Computed values

crystal & symmetry & functional & remark & enthalpy of mixing ΔH$_{mix}$ from the Fm-3m end members CdO and MgO [meV atom⁻¹] \\
\hline
ordered Mg$_{0.75}$Cd$_{0.25}$O & Pm-3m & r²SCAN+D4 & doubtful: it includes the strain energy of another functional's geometry & 154.8 \\